Simulation summary

aqueous-phase Hf–O bond scission via O-attack of NH<sub>2</sub>OH on the HfO<sub>2</sub> model cluster Hf(OH)<sub>3</sub>-OHf(OH)<sub>3</sub>, extra explicit waters: 3, etchant: 1 M, path: new group binds to the metal first by r2SCAN-D4/SMD//B3LYP-D4 (remark: this method missed its lab check; the metal has fewer neighbors than in many solids, so may react far more easily than its film; the metal may hold too few waters; ωB97M-V's barriers on metals are below measured ones; forms with a further bridge, which can be much lower, were left out) -> Gibbs free energy of activation ΔG‡ at 25 °C for the greatest climb from the reactants or any previously reached minimum 49.4 kJ mol⁻¹, base-10 logarithm of the per-bond Eyring rate in s⁻¹ at 25 °C and an etchant concentration of 1 mol L⁻¹ 4.1
the aqueous cleavage of the Si-N bond of SiF3-N(SiH3)2 (a cluster model of silicon nitride) by acetic acid, 3 further explicit waters, etchant at 1 mol/L, associative path by r2SCAN-D4/SMD//B3LYP-D4 (remark: this method missed its lab check; another of the molecules may react from a side branch more easily; ωB97M-V's Si-N barriers are far below those from measured etch rates) -> Gibbs free energy of activation ΔG‡ at 25 °C for the greatest climb from the reactants or any previously reached minimum 35.5 kJ mol⁻¹, base-10 logarithm of the per-bond Eyring rate in s⁻¹ at 25 °C and an etchant concentration of 1 mol L⁻¹ 6.6
aqueous cleavage of the Si-O bond of Si(OH)<sub>3</sub>-OB(OH)<sub>2</sub> (a cluster model of borosilicate glass) by HF with HCl, 3 additional explicit water molecules, 1 M preassociated etchant, alternative associative pathway, not the lowest path found by ωB97M-V/C-PCM//B3LYP-D4 (remark: this method missed its lab check) -> Gibbs free energy of activation ΔG‡ at 25 °C for the greatest climb from the reactants or any previously reached minimum 60.2 kJ mol⁻¹
aqueous cleavage of the Si-N bond of Si(OPO(OH)2)(OH)2-NHSiH3 (a cluster model of nitride in phosphoric acid) by H3PO4 with H3O⁺, 3 additional explicit water molecules, 1 M preassociated etchant, alternative associative pathway, not the lowest path found by ωB97M-V/C-PCM//B3LYP-D4 (remark: this method missed its lab check; ωB97M-V's Si-N barriers are far below those from measured etch rates) -> Gibbs free energy of activation ΔG‡ at 25 °C for the greatest climb from the reactants or any previously reached minimum 35.7 kJ mol⁻¹
aqueous cleavage of the Si-O bond of Si(OH)3-OAs(OH)2 (a cluster model of arsenic-doped oxide) by water (helped by NH3), microsolvated by 3 extra waters, 1 mol/L etchant, associative route by PBE0-D3(BJ)/SMD//B3LYP-D4 (remark: this method missed its lab check) -> Gibbs free energy of activation ΔG‡ at 25 °C for the greatest climb from the reactants or any previously reached minimum 52.8 kJ mol⁻¹, base-10 logarithm of the per-bond Eyring rate in s⁻¹ at 25 °C and an etchant concentration of 1 mol L⁻¹ 3.5
neutral aqueous hydrolysis of Ge(SiH<sub>3</sub>)(OH)<sub>2</sub>–SiH<sub>3</sub> (a cluster mimicking SiGe) at the Ge–Si bond, competing direct path, no adduct formed, not the lowest path found, 2 extra explicit waters, pure water by LC-ωPBE-D3(BJ)/SMD//B3LYP-D4 (remark: this method missed its lab check; ωB97M-V's barriers for Ge and SiGe are far above those from measured etch rates) -> Gibbs free energy of activation ΔG‡ at 25 °C for the greatest climb from the reactants or any previously reached minimum 174.8 kJ mol⁻¹
Si–O bond cleavage in Si(OSiH<sub>3</sub>)(OH)<sub>2</sub>-OSiH<sub>3</sub> (a cluster model of SiO<sub>2</sub>) by HF<sub>2</sub>⁻ in aqueous solution, A-type (associative) path, +1 explicit H2O, 1 M etchant by ωB97M-V/C-PCM//B3LYP-D4 (remark: this method missed its lab check; with so few waters the barrier may be far off) -> Gibbs free energy of activation ΔG‡ at 25 °C for the greatest climb from the reactants or any previously reached minimum 40.5 kJ mol⁻¹, base-10 logarithm of the per-bond Eyring rate in s⁻¹ at 25 °C and an etchant concentration of 1 mol L⁻¹ 5.7
Ge-H cleavage, GeH<sub>2</sub>(SiH<sub>3</sub>)-H cluster for SiGe, OH⁻ with N(CH<sub>3</sub>)<sub>4</sub>⁺, aqueous, 3 additional explicit water molecules, 1 M preassociated etchant, direct pathway without adduct formation by r2SCAN-D4/SMD//B3LYP-D4 (remark: this method missed its lab check; rough, as its top isn't a saddle; ωB97M-V's barriers for Ge and SiGe are far above those from measured etch rates) -> Gibbs free energy of activation ΔG‡ at 25 °C for the greatest climb from the reactants or any previously reached minimum 121.9 kJ mol⁻¹, base-10 logarithm of the per-bond Eyring rate in s⁻¹ at 25 °C and a pre-associated etchant concentration of 1 mol L⁻¹ -8.6
hydrolysis by water of the Si-Si bond of Si(OH)<sub>3</sub>-Si(OH)<sub>3</sub> in aqueous solution (cluster model of silicon), neat H₂O, 3 added explicit H₂O, associative route other than the lowest-lying one located by PBE0-D3(BJ)/SMD//B3LYP-D4 (remark: this method missed its lab check) -> Gibbs free energy of activation ΔG‡ at 25 °C for the greatest climb from the reactants or any previously reached minimum 118.2 kJ mol⁻¹
the aqueous oxidation of the Si-Si bond of SiF-Si at a corner of a ten-atom cage cut from silicon and capped with H, as on a (111) face (a cluster model of silicon) by H2O2 with F⁻, 3 further explicit waters, etchant at 1 mol/L, its parts already together, multistep oxidation by ωB97M-V/C-PCM//B3LYP-D4 (remark: this method missed its lab check) -> Gibbs free energy of activation ΔG‡ at 25 °C for the greatest climb from the reactants or any previously reached minimum 72.7 kJ mol⁻¹, base-10 logarithm of the per-bond Eyring rate in s⁻¹ at 25 °C and a pre-associated etchant concentration of 1 mol L⁻¹ 0.1
the aqueous cleavage of the Ge-O bond of Ge(OH)3-OGe(OH)3 (a cluster model of GeO2) by F⁻, 4 further explicit waters, etchant at 1 mol/L, associative path by PBE0-D3(BJ)/SMD//B3LYP-D4 (remark: this method missed its lab check) -> Gibbs free energy of activation ΔG‡ at 25 °C for the greatest climb from the reactants or any previously reached minimum 57.6 kJ mol⁻¹, base-10 logarithm of the per-bond Eyring rate in s⁻¹ at 25 °C and an etchant concentration of 1 mol L⁻¹ 2.7
aqueous cleavage of the Si-Si bond of SiH(OSiH3)(SiH3)-SiH3 (a cluster model of silicon's native oxide) by water (helped by H3PO4), 1 M etchant, 3 more waters treated explicitly, associative channel, distinct from the lowest-lying path found by PBE0-D3(BJ)/SMD//B3LYP-D4 (remark: this method missed its lab check) -> Gibbs free energy of activation ΔG‡ at 25 °C for the greatest climb from the reactants or any previously reached minimum 125.1 kJ mol⁻¹